ωB97X-D3(BJ) predicts that the reaction NbI5(g) + SiH3N(CH3)2(g) → Nb(N(CH3)2)I4(g) + SiH3I(g) (ligand exchange) has a Nb–N internuclear separation for the new bond in the first-listed product of 1.88 Å, a MBO(Nb–N) for the new bond in the first product of 1.33, a Hirshfeld atomic charge of niobium in product 1 of 0.56 e, a length of the newly formed Si–I bond in the second product of 2.42 Å, a Mayer bond index for the Si-I bond formed in the second product of 1.14 and a q(Si) (Hirshfeld, second product) of 0.28 e.
ωB97X-D3(BJ) gives the transition state of the gas-phase silylation Nb((CH3)3CN)(N(CH3)2)3 + SiH4 → Nb((CH3)3CN)(N(CH3)2)2(SiH3) + HN(CH3)2 (singlet path) a length of the Nb-N bond being cleaved of 2.14 Å, an order of the breaking niobium-nitrogen bond from Mayer analysis of 0.54, a length of the H-Si bond being cleaved of 2.00 Å, an order of the breaking hydrogen-silicon bond from Mayer analysis of 0.64, a r_Nb–Si (forming bond) of 4.05 Å and a Mayer bond order between the bond-forming Nb and Si atoms of 0.13.
ωB97X-D3(BJ) gives the gas-phase protolysis Nb((CH3)3CN)(N(CH3)2)3 + HCl → Nb((CH3)3CN)(N(CH3)2)2Cl + HN(CH3)2 a R_Nb–N (reacting bond in reactant 1) of 2.00 Å, a MBO(Nb–N) for the reacting bond in the first reactant of 0.85, a Hirshfeld charge of Nb in the first reactant of 0.78 e, a length of the hydrogen–chlorine bond that reacts in the second reactant of 1.28 Å and a Mayer bond index for the H-Cl bond that reacts in the second reactant of 0.99.
B3LYP-D4/C-PCM gives the first transition state in the aqueous cleavage of the Nb-N bond of NbO(OH)2-NHNbO(OH)2 (a cluster model of the oxidised surface of a nitride of Nb) by HF2⁻ (3 further explicit waters, etchant at 1 mol/L, a path on which the metal first binds the new group; at this point: Nb-F forms) a Nb-N bond distance (bond to the leaving group) of 2.171 Å, an unsigned wavenumber of the imaginary mode of 47 cm^-1, a length of the partially formed Nb-F bond of 3.162 Å and an angle between the incoming and leaving groups at the reaction center of 64 °.
B3LYP-D4/C-PCM gives the second intermediate in the aqueous cleavage of the Nb-N bond of NbO(OH)2-NHNbO(OH)2 (a cluster model of the oxidised surface of a nitride of Nb) by HF2⁻ (3 further explicit waters, etchant at 1 mol/L, a path on which the metal first binds the new group; at this point: with the bond whole and a new group other than water on the metal) a Nb-N bond distance (bond to the leaving group) of 2.244 Å.
ωB97X-D3(BJ) predicts that the product complex of the gas-phase protolysis Nb((CH3)3CN)(N(CH3)2)3 + HCOOH → Nb((CH3)3CN)(N(CH3)2)2(HCOO) + HN(CH3)2 (singlet) has a d(Nb–N) for the bond broken by the reaction of 2.42 Å, a Mayer bond order of the Nb–N bond broken in the reaction of 0.32, a d(H–O) for the bond broken by the reaction of 2.44 Å, a Mayer bond order of the H–O bond broken in the reaction of 0.00, a separation of the niobium and oxygen atoms between which the reaction forms a bond of 2.27 Å and a Nb-O MBO (bond formed on reaction) of 0.78.